Computed values

| Formula | Symmetry | Case | Method | Remark | Highest optical phonon frequency at Γ [cm-1] |
|---|---|---|---|---|---|
| Y<sub>6</sub>SnSiC<sub>2</sub> | Fm-3m, No. 225 | - | HSE06 | without LO-TO splitting | 509 |
| BaPdCdGa | R3m | +2% uniaxial strain along [0001] | PET-OMAD-S (machine-learned potential) | without LO-TO splitting | 179 |
| Cs<sub>2</sub>KAc<sub>3</sub>Te<sub>6</sub> | C2/m, No. 12 | - | r2SCAN | without LO-TO splitting | 120 |
| Mg<sub>2</sub>HgZnS<sub>4</sub> | R3m, No. 160 | - | PET-MAD-S 1.6+D3(BJ) (machine-learned potential) | without LO-TO splitting | 395 |
| KLi2VO4 | I-42m | - | r2SCAN | without LO-TO splitting | 833 |
| SrAg<sub>2</sub>PbS<sub>4</sub> | I-42m, No. 121 | +0.75% [100] uniaxial strain | PET-MAD-S 1.6 (machine-learned potential) | without LO-TO splitting | 313 |
| InAl<sub>3</sub>N<sub>3</sub>As | Pm, No. 6 | - | PET-OMAD-S (machine-learned potential) | without LO-TO splitting | 706 |
| Al<sub>3</sub>B<sub>2</sub>P<sub>4</sub>Sb | R3m, No. 160 | cell parameters taken from Al<sub>3</sub>B<sub>2</sub>As<sub>4</sub>Sb | r2SCAN | without LO-TO splitting | 695 |